First-principles data

Q: What does DFT-r2SCAN give for Ti2CuAl5 (Pbam)?
A: The volume per atom is 14.9 A^3/atom.

Task: estimate the HSEsol result for ordered Cd0.5Zn0.5Te0.25Se0.75 (#5).
Answer: volume per atom 26.3 A^3/atom

Q: What does r2SCAN+rVV10 give for ordered Cd0.5Zn0.5S (#31)?
A: The volume per atom is 22.0 A^3/atom.

Q: What does DFT-r2SCAN give for Ti5Os (#12)?
A: The volume per atom is 16.2 A^3/atom.